Calculated properties

GaMo6Si (No. 200), As substituting for Si, 1/4 substitution
functional: N12
remark: doubtful: it includes the strain energy of another functional's geometry
energy of substitution: 0.9 eV

Rh2PtS4 (No. 141), Se substituting for S, 1/16 substitution
functional: DFT-LDA
density of states N(E) averaged over approximately EF ± 0.4 eV: 0.534 states/eV per atom

Ga2NiRuCa (No. 119)
functional: r2SCAN meta-GGA
E_form: -0.4 eV atom⁻¹

ordered HfS0.8Se0.8Te0.4 (No. 8)
functional: r2SCAN+D3(BJ)
a-axis lattice constant: 32.35 Å
b-axis lattice constant: 3.748 Å
length of lattice vector c: 6.366 Å